Calculated properties

Ge(111), with one Cl on each top Ge atom, after adsorbing 4.8 Cl per nm², 1.25 nm² cell by rev-vdW-DF2//r²SCAN+rVV10 (remark: a rebuilt layer, which a real surface needn't reach; r2SCAN+rVV10 missed its lab check on level shifts) => shift of the vacuum level from the unmodified surface, relative to the potential deep in the slab 0.02 eV
initially bare ZrO2(-111) (monoclinic phase) + 10.5 HBr/nm² adsorbed, 1.33 nm² cell by r²SCAN+rVV10 (remark: a rebuilt layer, which a real surface needn't reach) => shift of the vacuum level from the unmodified surface, relative to the potential deep in the slab 0.70 eV